First-principles data

InGaZnO₄ (amorphous, quench rate = 3 K/ps), In atom (bonded to 5 O; to 6 O without the defect; 2.48 Å from the defect) at interstitial H (charge -1; as a hydroxyl; nearest metals Zn at 2.3 Å, Ga at 2.3 Å, In at 2.5 Å, Ga at 2.8 Å and In at 2.8 Å) by r2SCAN (remark: such values missed their lab check, which had only other elements; a learned potential made the glass; it may ionize in a larger cell; metals trap two of the electrons, and in HSE06 such forms are almost never as stable as charge +1) → nuclear quadrupole interaction constant C_Q(¹¹⁵In) -139 MHz, electric field gradient asymmetry parameter 0.37